Ca3SbBrCl2 [P4/mmm, no. 123] by BEEF-vdW => bulk modulus B 31 GPa
FeCo2Ga3 [P4/mmm, no. 123] by SevenNet-0 (machine-learned potential) => bulk modulus B 147 GPa